wurtzite AlN with Ca on 8.33% of the cation sites and Zr on 8.33% of the cation sites, (0001) film at -1% biaxial strain, one quasi-random Al40Ca4Zr4N48 cell
functional: PBEsol
remark: the same calculation in r2SCAN+rVV10 missed its lab check
electromechanical coupling coefficient k_t²: 7.8 %

the Σ29 (520)[001] symmetric tilt grain boundary in diamond-cubic C
functional: PBEsol
remark: from thin grains and few k-points, so it can be tenths of an eV off
energy of the highest occupied state relative to the bulk valence-band top: -0.29 eV
lowest unoccupied level with respect to the bulk conduction band bottom: -0.61 eV

NO on Ir(111), in-plane cell area 1.03 nm²
functional: optB88-vdW//rev-vdW-DF2
mean adsorption energy per adsorbate at 1.0 per nm² (negative values mean binding): -2.15 eV
mean adsorption energy per adsorbate at 3.9 per nm² (negative values mean binding): -2.08 eV
mean adsorption energy per adsorbate at 5.8 per nm² (negative values mean binding): -2.07 eV
mean adsorption energy per adsorbate at 7.8 per nm² (negative values mean binding): -2.05 eV
mean adsorption energy per adsorbate at 9.7 per nm² (negative values mean binding): -2.02 eV
mean adsorption energy per adsorbate at 11.6 per nm² (negative values mean binding): -1.99 eV

aqueous-phase hydrolysis of the Zr-O linkage by H3O⁺ in the Zr(OH)2F-OZr(OH)3 cluster representing ZrO2, hydrolytic pathway, 1 M etchant, 3 added explicit waters
functional: LC-ωPBE-D3(BJ)/SMD//B3LYP-D4
remark: this method missed its lab check; includes the metal's uptake of water; the metal may hold too few waters; forms with a further bridge, which can be much lower, were left out
Gibbs free energy of association of the separated reactants into the reactant complex at 25 °C: -111.2 kJ/mol
free energy change from the separate reactants to the Zr-O bond-breaking transition state at 25 °C: -52.5 kJ/mol
product-complex free energy at 25 °C, referenced to the free reactants: -77.9 kJ/mol